amorphous InGaZnO4, O atom (bonded to 1 In and 2 Ga; 3.14 Å from the defect) at an O vacancy holding one H (charge -1; as H on metal; the missing O was bonded to 2 In and 2 Zn; nearest metals In at 2.0 Å, Zn at 2.0 Å, In at 2.5 Å, Zn at 2.8 Å and Ga at 3.6 Å); DFT-r2SCAN (remark: not checked against measurements; a learned potential made the glass; it may ionize in a larger cell; metals trap two of the electrons, and in HSE06 such forms are almost never as stable as charge +1; without the cell's charged background, about 0.2 eV higher per unit of positive charge; with the core hole its sign may differ); initial-state O 1s binding-energy shift (relative to its element's mean in the defect-free film): -0.04 eV; initial-state O 1s binding-energy shift (relative to the same atom without the defect): -0.22 eV